Computed values

* Sc8SnSb5 in I-4, As atom occupying a Sb lattice site (As_Sb) (site 1 of 2), 1-in-10 replacement: TM (remark: doubtful: it includes the strain energy of another functional's geometry) energy of substitution -0.53 eV